Formula & Space group & System & Method & Cell volume per atom [Å³/atom] \\
\hline
Be2Zn5S7 & R3m & +2% biaxial strain in the (0001) plane & DFT (r2SCAN) & 18.7 \\